First-principles data

crystal & symmetry & case & method & remark & workfunction [eV] \\
\hline
Mg2NiSi & P63/mmc & (11-20) surface, 10.2 Å film & r2SCAN & - & 4.10 \\
Sn2ZnNiPt2La3(110) surface & Amm2, #38 & 7.8 Å film & HSE06 & - & 2.74 \\
MnKTe2(100) surface & I-4m2, #119 & 8.5 Å film & HSE06 & doubtful & 4.66 \\
Al3Zn(010) surface & C2/m, #12 & 7.0 Å film & vdW-DF3-opt1 & - & 4.24 \\